DFT results

Compound  System  Method  Remark  Potential energy relative to the slab at rest and the projectile at infinity [eV]
free monolayer of h-BN  one impact of a neutral 15 eV Ar atom, incident along the normal, aimed at a point 0.1 Å from the middle of the widest gap between the top atoms, on a line that passes 1.35 Å from N at the top and 1.38 Å from B at the top, slab at 0 K, at the moment of the greatest force on the projectile  PBEsol on r²SCAN geometries  not checked against measurements; one trajectory, not a mean  8.18